First-principles data

crystal & case & theory & remark & ETS − E(gas-phase reactant) [eV] \\
\hline
dissociation of adsorbed Ta(CH3)3Cl2 into adsorbed Ta(CH3)2Cl2 and CH3 on the Al-terminated Al3Ta(110) surface & - & RPBE//rev-vdW-DF2 & DFT didn't follow the whole path & 1.06 \\
reaction Ru(Me-amd)2(CO)2* → Ru(Me-amd)2(CO)* + CO* on Ru(0001) precovered with 12.6 Si per nm² & 1.59 nm² cell, Me-amd: N,N'-dimethylacetamidinate & r2SCAN+rVV10//rev-vdW-DF2 & the same calculation in rev-vdW-DF2 missed its lab check on clean surfaces' barriers; the layer has a lower arrangement that the search missed; the surface itself rearranges; the layer rearranges into a lower form than its reference; the search may have missed a lower arrangement of the layer; DFT didn't follow the whole path & -0.79 \\
Rh(111): cyclo[CH2CH2CH2CH2CH2]* → cyclo[CH2CH2CH2CH2CH]* + H* & - & RPBE//rev-vdW-DF2 & - & 1.11 \\
reaction MoH2Cp2* → MoHCp2* + H* on Mo(110) precovered with 11.4 H per nm² & in-plane cell area 1.75 nm² & rev-vdW-DF2 & this method missed its lab check on clean surfaces' barriers & -3.02 \\